Simulation summary

## BeZn2STe2 (space group P63mc)
PBEsol results
bulk elastic modulus: 60 GPa

## CaMg$_{2}$P$_{2}$O$_{8}$ (space group P$\bar{3}$, trigonal)
PBEsol results
bulk elastic modulus: 88 GPa

## ZrHf$_{2}$SSe$_{5}$ (space group P3m1, trigonal)
HSE06+D3(BJ) results
bulk elastic modulus: 44 GPa

## KRhTe$_{2}$ (space group R$\bar{3}$m, rhombohedral)
PBEsol results
bulk elastic modulus: 45 GPa